Simulation summary

Q: What does rev-vdW-DF2 give for subsurface interstitial H under the Mo(111) surface (the most weakly bound atom of an adsorbed layer of 15.5 H atoms/nm² (8 per cell), with the others left on the surface, most stable site 2.15 to 4.3 Å deep)?
A: The H height above the topmost atoms of the clean surface is -4.68 Å, the distance from the hydrogen atom to its nearest molybdenum neighbor is 1.83 Å, the r(H···H) to the closest other H in the layer is 5.47 Å and the AIM atomic charge q_H is -0.49 e.

Q: What does rev-vdW-DF2 give for H in a subsurface interstitial site of TiN(100) (H areal density 1.4 nm⁻², energetically preferred site between 2.15 and 4.3 Å deep)?
A: The H height above the topmost atoms of the clean surface is -3.19 Å, the distance from the hydrogen atom to its nearest titanium neighbor is 1.78 Å, the distance from the hydrogen atom to its nearest nitrogen neighbor is 1.95 Å and the AIM atomic charge q_H is -0.32 e.